Compound	Space group	Method	GH [GPa]	E_VRH [GPa]	Poisson's ratio from the Hill-averaged bulk and shear moduli	Longitudinal sound velocity vl (polycrystalline) [km/s]	Transverse acoustic velocity vT in polycrystalline form [km/s]	θD from elastic constants [K]
Pt₃NiZr₄Ge₄	Pm	PET-OMat-S (machine-learned potential)	73.43	191.1	0.301	4.941	2.637	340.9